Computed values

With r²SCAN+U, we obtain for Cu$_{4}$FeGa$_{3}$Rh$_{2}$O$_{11}$ (P3m1, No. 156) a net moment per magnetic atom with spins free to turn of 0.00 μB. Calculations on LaCu$_{2}$MnFeTc$_{3}$O$_{12}$ (P1, No. 1) with r²SCAN+U+rVV10 yield a net moment per magnetic atom with spins free to turn of 0.00 μB. Calculations on Cu$_{2}$NiO$_{3}$ (Pmmn, No. 59) with r²SCAN+U yield a net moment per magnetic atom with spins free to turn of 0.00 μB. Calculations on Th$_{2}$W$_{2}$O$_{7}$ (Fd$\bar{3}$m, No. 227) with r²SCAN+U yield a net moment per magnetic atom with spins free to turn of 0.00 μB. Calculations on MnO (P4$_{2}$/mnm, No. 136) with r²SCAN+U yield a net moment per magnetic atom with spins free to turn of 0.00 μB. With r²SCAN, we obtain for Cs$_{2}$Ag$_{3}$HfF$_{12}$ (C2, No. 5) a net moment per magnetic atom with spins free to turn of 0.00 μB. With r²SCAN+U, we obtain for CaMnFe$_{4}$O$_{8}$ (R3m, No. 160) a net moment per magnetic atom with spins free to turn of 0.00 μB. With r²SCAN+U, we obtain for Mn$_{2}$MoO$_{6}$ (Cm, No. 8) a net moment per magnetic atom with spins free to turn of 4.00 μB. Calculations on Li$_{2}$MnGeO$_{4}$ (Pmn2$_{1}$, No. 31) with r²SCAN+U yield a net moment per magnetic atom with spins free to turn of 0.00 μB. Calculations on MnPdF$_{4}$ (R$\bar{3}$, No. 148) with r²SCAN+U+rVV10 yield a net moment per magnetic atom with spins free to turn of 1.17 μB. Calculations on Th$_{2}$Mo$_{2}$O$_{7}$ (Fd$\bar{3}$m, No. 227) with r²SCAN+U yield a net moment per magnetic atom with spins free to turn of 0.00 μB.